DFT results

formula & space group & method & magnetic moment [μB per atom] \\
\hline
tetragonal Mo1 Ta2 & P4/nmm & r2SCAN & 0.0 \\
rhombohedral sodium niobium oxide & R3c & r2SCANh & 0.0 \\
tetragonal Bi1 Mg1 Zr1 & P4/nmm & r2SCAN+rVV10 & 0.0 \\
cubic Ca3 Cu4 Zn4 & I4̄3m & r2SCAN & 0.0 \\
CaMg4Ir & Pmma & r2SCAN & 0.0 \\
orthorhombic F1 O2 Rb1 Se1 & Pnma & r2SCAN+rVV10 & 0.0 \\
SrZnSnSe4 & Ama2 & r2SCAN+rVV10 & 0.0 \\
tetragonal ordered LiGa₀.₅Al₀.₅S₂ & I4̄ & HSE06 & 0.0 \\
BaBi2O6 & P-31m & r2SCAN+rVV10 & 0.0 \\
SbS2 & P21 & r2SCAN+rVV10 & 0.0 \\
tetragonal hexalithium disilicate (Li₆Si₂O₇) & P4̄2₁m & r2SCAN+rVV10 & 0.0 \\
trigonal Mg1 N2 Zn2 & P3̄m1 & r2SCAN+rVV10 & 0.0 \\